Calculated properties

compound  system  functional  remark  net Mo atom uptake per ALD cycle at 400 °C [atoms/nm²]  net Si atom uptake per ALD cycle at 400 °C [atoms/nm²]
thermal MoSi$_{2}$ ALD (MoCl$_{5}$ → SiH$_{3}$N(CH$_{3}$)$_{2}$) on the Si-terminated (10$\bar{1}$1) face of hexagonal-phase MoSi$_{2}$  doses: 10 Pa for 2 s then 100 Pa for 10 s, with 5 s purges  a mean-field microkinetic model on optB88-vdW//rev-vdW-DF2 (worse than guessing on published processes)  this model missed its lab check; some by-products' volatility is assumed; saturation is unsure, as dense layers rebuild the surface; etching, with solid C favoured; that may be false, as this functional puts deposition too far uphill; the amount may depend on the film's assumed reach  -5.0  -10